DFT results

crystal	space group	system	functional	result
yttrium niobate	No. 13	-	SCAN	hole mass (harmonic mean over directions) 1.721 m_e
KTlPb₂I₆	No. 12	(2,2) superlattice	r2SCAN	mean distance from Tl to its 8 nearest neighbours 3.703 Å; mean distance from K to its 8 nearest neighbours 3.729 Å
ordered ZnS₀.₅Se₀.₅	No. 115	-	PBEsol	lattice constant a 3.884 Å; lattice constant c 5.490 Å; density 4.847 g/cm³; mean distance to the nearest neighbour 2.358 Å; mean distance from Se to its 4 nearest neighbours 2.421 Å
B₂S₂Te	-	nanosheet, double layer, interlayer rotation 180°, S at the B top site	revPBE+D3(BJ)	work function 3.60 eV